First-principles data

| crystal | space group | functional | V/N [Å³ per atom] |
|---|---|---|---|
| BeZn3SeTe3 | Amm2 | r²SCAN | 25.5 |